Computed values

crystal & space group & case & method & remark & result \\
\hline
cubic Ta$_{3}$NbCo$_{8}$Ga$_{4}$ & Pm$\bar{3}$m & - & PBEsol & - & density of electronic states g(E) within roughly 0.4 eV on either side of the Fermi level 0.553 states/eV per atom; spin polarisation of the electronic states near the Fermi level -3.72 %; maximum atom-resolved spin moment 0.962 μB; E$_{MCA}$ (positive: easy axis, negative: easy plane) 0.000 meV atom⁻¹; volumetric magnetocrystalline anisotropy K$_{mc}$ (positive for easy axis, negative for easy plane) 0.000 MJ/m³; orbital part of the moment on the most strongly magnetic element 0.050 μB \\
Ba2TiMnSe6 & P-3m1 & (10-10) surface, 6.0 Å film & PBEsol & not the ground state & net magnetization 0.28 μ_B/atom \\